First-principles data

We ran r2SCAN meta-GGA on Pb4STe3 in P-1 (remark: doubtful) and found that its directional harmonic mean hole mass ⟨1/mh*⟩⁻¹ is 0.141 m_0.
When GaInAl2TeSe3 in Pm, #6 is calculated with r2SCAN+D3(BJ) (remark: doubtful: it includes the strain energy of another functional's geometry), the alloy formation enthalpy from the R3m parent compounds In3GaTeSe3 and Al3GaTeSe3 is -13.62 meV atom⁻¹.